DFT results

Q: What does DD-PBE0 on HSE06 geometries give for the tantalum-vacancy pair (TaHf–VO) in HfZrO$_{4}$ in Pc (polar orthorhombic phase, Hf and Zr in alternate (001) planes, charge 0, spin 1/2, on the O site with 2 Hf and 2 Zr at a mean 2.19 Å, about C1 symmetry, nucleus: Zr with 6 O at 2.07 to 2.21 Å, 3.32 Å from the atom with the most spin) (remark: hardly checked against measurements for such a metal; the isotropic part lacks core polarization)?
A: The ⁹¹Zr dipolar hyperfine term T (A∥ = a$_{iso}$ + 2T) is -1.53 MHz.

Task: estimate the RPBE//rev-vdW-DF2 result for CH$_{3}$OH on Rh(211) precovered with C5HF6O2 (hfac) at 1.7 per nm² (1.78 nm² cell, hfac: hexafluoroacetylacetonate) (remark: the same calculation in rev-vdW-DF2 missed its lab check on clean surfaces; the layer has a lower arrangement that the search missed; the search may have missed a lower arrangement of the layer; the clean surface's cell may differ in width).
Answer: ΔE$_{ads}$ relative to the clean surface (positive = weaker adsorption) -0.27 eV

Task: estimate the r2SCAN with semicore states result for an O atom (bonded to 1 In and 3 Zn at 1.98 to 2.07 Å) in a-InZnO (In:Zn = 1:3) (defect-free, quenched sample 5) (remark: such values missed their lab check; a learned potential made the glass).
Answer: nuclear quadrupole coupling constant C_Q of ¹⁷O 3.69 MHz

Task: estimate the r2SCAN meta-GGA result for an O atom (bonded to 3 Ga; to 3 Ga and 1 Zn without the defect; 2.86 Å from the defect) at interstitial H (charge -1; as a hydroxyl; nearest metals Ga at 2.4 Å, Zn at 2.5 Å, Ga at 2.8 Å, In at 2.8 Å and Zn at 3.0 Å) in amorphous indium gallium zinc oxide with an atomic ratio of In:Ga:Zn = 1:4:1 (remark: not checked against measurements; a learned potential made the glass; metals trap two of the electrons, and in HSE06 such forms are almost never as stable as charge +1; without the cell's charged background, about 0.2 eV higher per unit of positive charge; with the core hole its sign may differ).
Answer: initial-state oxygen 1s core-electron binding energy minus its mean value in the film without defects 0.02 eV and O 1s BE shift (initial state only, same atom, defective minus pristine) -0.34 eV

Task: estimate the RPBE//r2SCAN+rVV10 result for the reaction Mg-O-H* + AlMe3 → Mg-O-AlMe2* + CH4 (next cycle's ligand exchange; following O-H* + MgCp2 → O-Mg(C5H5)* + CpH and then O-Mg(C5H5)* + H2O → O-Mg(OH)* + CpH; the grafted Mg is bonded to two O and one OH of the surface) on hydroxylated α-cristobalite SiO$_{2}$(101) (single silanols, 4.9 OH/nm²) (1.63 nm² cell) (remark: not checked against measurements; includes a rearrangement of the surface; other bonds change too; the reference surface relaxed to a lower form; the starting fragment isn't quite the equation's; the surface rearranged as it relaxed).
Answer: adsorption energy E$_{ads}$ of the reactant (negative = exothermic) -0.67 eV

Task: estimate the r2SCAN meta-GGA result for the germanium-oxygen pair (Ge$_{La}$–O$_{i}$) in A-type La$_{2}$O$_{3}$ (charge -1, C1 but nearly Cs symmetry, local vibrational mode: the 4th highest of 5, mostly of atoms other than the defect's O) (remark: its lab check passed, but had no case like this; the structure may be metastable in r2SCAN; the structure changed as it relaxed).
Answer: harmonic vibrational frequency 636 1/cm and harmonic vibrational frequency with one ¹⁶O atom 2.88 Å from the defect's O replaced by ¹⁸O 610 1/cm

Task: estimate the BEEF-vdW on rev-vdW-DF2 geometries result for an ordered monolayer of the carboxylic acid C12H24O3 (R-COOH → RCOO* + H*, R = 11-hydroxyundecyl, H* on a surface anion) on pristine anatase TiO$_{2}$(101) (remark: not checked against measurements; a small difference, which magnifies errors).
Answer: grafting energy per additional molecule between grafting densities of 2.58 and 3.45 nm⁻² (negative = favourable) -1.9 eV and grafting energy per additional molecule between grafting densities of 3.45 and 5.17 nm⁻² (negative = favourable) -1.0 eV

Task: estimate the RPBE on r2SCAN geometries result for Sb on Ti's site in amorphous TiB2 (mean over sites) (remark: not checked against measurements; a learned potential made the glass; some hops differ from the host atom's; only 2 sites gave a value; sites were chosen for an easy hop of the host's atom).
Answer: binding energy to a neighboring Ti vacancy (positive = attractive) 0.75 eV and relative activation energy for vacancy hopping vs Ti (barrier difference less binding) -1.06 eV